First-principles data

crystal, space group, case, theory, remark, ionization potential [eV]
Ga6Se3Te2S, -, "point defect V_Se^{×} (site 2 of 2) in a sheet, 36-atom cell", DFT (PBEsol), doubtful, 5.47
HgP4, P21/c, "(010) surface plane, 10.4 Å film", DFT (LDA), -, 5.12